Computed values

beta-Si3N4, Sb_N, charge -3, spin 1/2, on the N site with 3 Si at a mean 1.74 Å, about C1 symmetry, nucleus: N with 3 Si at 1.71 to 1.82 Å, 4.61 Å from the atom with the most spin by HSE06 hybrid DFT (remark: this charge is never the stable one) -> ¹⁴N isotropic hyperfine coupling constant 11.3 MHz, axial part b of the ¹⁴N hyperfine interaction (A∥ = a_iso + 2b) 1.17 MHz, ¹⁴N NQCC -2.32 MHz, ηQ 0.29, Voronoi spin population of the atom 0.029 electrons, s-projected spin magnetization within the atom's PAW sphere 0.004 electrons
Ga1 N1, Vac_Ga-Vac_N associate, charge +1, spin 1/2, about C1 symmetry, nucleus: N with 3 Ga at 1.92 to 1.93 Å, with the most spin by DD-PBE0 on HSE06 geometries -> ¹⁴N isotropic hyperfine coupling constant 34.2 MHz, axial part b of the ¹⁴N hyperfine interaction (A∥ = a_iso + 2b) 37.1 MHz, ¹⁴N NQCC 3.93 MHz, Voronoi spin population of the atom 0.811 electrons
Si2N2O (Cmc21), vacancy of N, charge 0, spin 1/2, about C1 symmetry, nucleus: N with 3 Si at 1.71 to 1.72 Å, 4.67 Å from the atom with the most spin by DD-PBE0 on HSE06 geometries (remark: a lower, rearranged state exists; the state is in doubt) -> ¹⁴N isotropic hyperfine coupling constant 13.3 MHz, axial part b of the ¹⁴N hyperfine interaction (A∥ = a_iso + 2b) 2.73 MHz, ¹⁴N NQCC -1.86 MHz, Voronoi spin population of the atom 0.051 electrons
wurtzite AlN (P63mc), B on Al's site, charge +1, spin 1/2, about Cs symmetry, nucleus: N with 3 Al at 1.88 to 1.90 Å, with the most spin by DD-PBE0 on HSE06 geometries -> ¹⁴N isotropic hyperfine coupling constant 24.0 MHz, axial part b of the ¹⁴N hyperfine interaction (A∥ = a_iso + 2b) 36.9 MHz, ¹⁴N NQCC 5.85 MHz, Voronoi spin population of the atom 0.811 electrons
c-In2O3, N_O-H_i associate, charge +1, spin 1/2, about C1 symmetry, nucleus: N with 4 In at 2.15 to 2.55 Å, part of the defect and with the most spin by PBEsol on HSE06 geometries (remark: this charge is never the stable one) -> ¹⁴N isotropic hyperfine coupling constant 21.1 MHz, axial part b of the ¹⁴N hyperfine interaction (A∥ = a_iso + 2b) 32.2 MHz, ¹⁴N NQCC 4.12 MHz, Voronoi spin population of the atom 0.735 electrons
c-BN, B_i, charge +2, spin 1/2, about C3v symmetry, nucleus: N with 4 B at 1.54 to 1.58 Å, 3.54 Å from the atom with the most spin, mean of 3 alike by DD-PBE0 on HSE06 geometries (remark: this charge is never the stable one) -> ¹⁴N isotropic hyperfine coupling constant 5.46 MHz, axial part b of the ¹⁴N hyperfine interaction (A∥ = a_iso + 2b) 0.23 MHz, ¹⁴N NQCC 0.20 MHz, Voronoi spin population of the atom 0.004 electrons
monoclinic HfO2, C_O-N_O associate, charge +2, spin 1/2, on the O site with 3 Hf at a mean 2.08 Å and the O site with 3 Hf at a mean 2.08 Å, about C1 symmetry, nucleus: N with 1 C at 1.24 Å and 3 Hf at 2.25 to 2.63 Å, part of the defect, 1.24 Å from the atom with the most spin by r²SCAN on HSE06 geometries (remark: in a test radical the isotropic part was over 25% off the all-electron value) -> ¹⁴N isotropic hyperfine coupling constant 5.59 MHz, axial part b of the ¹⁴N hyperfine interaction (A∥ = a_iso + 2b) 10.3 MHz
quartz (SiO2) (P3221), Ga_Si-N_O associate, charge 0, spin 1, about C1 symmetry, nucleus: N with 1 Si at 1.77 Å and 1 Ga at 2.00 Å, part of the defect and with the most spin by DD-PBE0 on HSE06 geometries -> ¹⁴N isotropic hyperfine coupling constant 29.5 MHz, axial part b of the ¹⁴N hyperfine interaction (A∥ = a_iso + 2b) -22.4 MHz, ¹⁴N NQCC -5.15 MHz, Voronoi spin population of the atom 1.860 electrons